Simulation summary

With DFT (LDA), we obtain for In/V-substituted TiO₂ with the α-PbO₂ crystal structure (1 Ti-site In and 1 Ti-site V per 16 f.u.) (lowest-energy configuration found, zero stress) (remark: the same calculation in r2SCAN+rVV10 missed its lab check; these methods wrongly put other TiO2 phases below rutile; the α-PbO2-type cell's phonons weren't tested) a total energy referenced to the rutile polymorph of -40.5 meV per formula unit. Calculations on the anatase polymorph of TiO₂ doped substitutionally with 1 Ga (for Ti) and interstitially with 1 Li per 16 formula units (lowest-energy configuration found, zero stress) with HSE06 on r²SCAN+rVV10 geometries (remark: the same calculation in r2SCAN+rVV10 missed its lab check; the rutile cell can't hold a distortion that may lower it; these methods wrongly put other TiO2 phases below rutile) yield a total energy referenced to the rutile polymorph of -93.2 meV per formula unit.